Simulation summary

GeHf5N8 [Pm] by DFT-r2SCAN → enthalpy of formation -1.43 eV atom⁻¹
Sr2GaTaO6 [P4/mbm] by SevenNet-l3i5 (machine-learned potential) → enthalpy of formation -2.74 eV atom⁻¹